First-principles data

- Mn2OsSi (space group F-43m): PBEsol+SOC total magnetic moment per atom 0.51 μ_B/atom
- FePtPdNi (space group I-4m2): SOGGA total magnetic moment per atom 1.07 μ_B/atom
- FePd2Cu (space group I4/mmm), spins 90° spiral: r2SCAN total magnetic moment per atom 0.00 μ_B/atom
- LuFeNO (space group P4/mmm): OFR2 total magnetic moment per atom 0.98 μ_B/atom
- Pb2MnWO6 (space group C2/m), spins up-up-down: LDA total magnetic moment per atom 0.15 μ_B/atom
- CoNi2Ga (space group P4/mmm): PBEsol total magnetic moment per atom 0.47 μ_B/atom
- Fe2Sb3 (space group R-3c): HSE12 total magnetic moment per atom 1.08 μ_B/atom
- Ag2CuF4 (space group Cmce), +1% biaxial strain in the (001) plane, other dimensions held: r2SCAN total magnetic moment per atom 0.14 μ_B/atom
- Pt3Ir2Co5 (space group P3m1), +1.5% biaxial strain in the (0001) plane: r2SCAN total magnetic moment per atom 1.16 μ_B/atom
- Mn3IrRhTe8 (space group Cm), at 4 GPa: LDA total magnetic moment per atom 0.45 μ_B/atom
- Gd2Mn2O7 (space group C2/m), -3.6% uniaxial strain along [100]: HSE06 total magnetic moment per atom 1.82 μ_B/atom
- CdFeC2O6 (space group R-3): r2SCAN+rVV10 total magnetic moment per atom 0.40 μ_B/atom
- U4Ir4TlIn (space group P4/m), +2.25% biaxial strain in the (001) plane: r2SCAN total magnetic moment per atom 0.79 μ_B/atom
- EuCa6 (space group R-3), +1.2% biaxial strain in the (0001) plane: r2SCAN total magnetic moment per atom 1.13 μ_B/atom
- Ti2Co2Pd2GaAl (space group P-4m2), on the lattice of Mn2Co2Pd2GaAl: r2SCAN total magnetic moment per atom 0.47 μ_B/atom
- CsLiFeS2 (space group Cmme), spins parallel: r2SCAN total magnetic moment per atom 0.80 μ_B/atom
- ReMo3S7Se (space group P3m1): HSE06+D3(BJ) total magnetic moment per atom 0.07 μ_B/atom
- SrIrRhO6 (space group P-31m): LDA total magnetic moment per atom 0.00 μ_B/atom
- HfMnAu6 (space group C2/m): optB88-vdW total magnetic moment per atom 0.53 μ_B/atom
- TaFe3 (space group Pm-3m): r2SCAN total magnetic moment per atom 1.21 μ_B/atom
- ScCrO4 (space group I41/amd), started as Fddd: LDA total magnetic moment per atom 0.16 μ_B/atom
- CuV2O6 (space group P-1), -0.8% biaxial strain in the (001) plane: r2SCAN total magnetic moment per atom 0.11 μ_B/atom
- MnIr2Al3 (space group P4/mmm), -2.4% biaxial strain in the (110) plane: optB86b-vdW total magnetic moment per atom 0.24 μ_B/atom
- Nb2CoAl4 (space group Cm): r2SCAN+rVV10 total magnetic moment per atom 0.22 μ_B/atom
- MoCo3B2 (space group P6/mmm), on the lattice of NbCo3B2: vdW-DF2 (remark: doubtful) total magnetic moment per atom 0.00 μ_B/atom
- Fe5Pt4Co (space group P4/mmm): LDA total magnetic moment per atom 1.71 μ_B/atom
- Hf2TiIrO8 (space group C2/m), -4.5% biaxial strain in the (001) plane, other dimensions held: vdW-DF2 total magnetic moment per atom 0.08 μ_B/atom
- Mn4FeRu3Ni4Al4 (space group P-43m), on the lattice of Mn4FeRu3Ni4Ga4: BEEF-vdW total magnetic moment per atom 1.00 μ_B/atom
- RuZrVN2 (space group R3m): LDA total magnetic moment per atom 0.23 μ_B/atom
- CrV2MoO6 (space group R3), -2.4% biaxial strain in the (0001) plane: HSE06 (remark: doubtful) total magnetic moment per atom 0.00 μ_B/atom
- CoNiInSb (space group Pmma): rMS-RPBEl total magnetic moment per atom 0.23 μ_B/atom
- RuCo2Ni (space group Cm): r2SCAN total magnetic moment per atom 1.25 μ_B/atom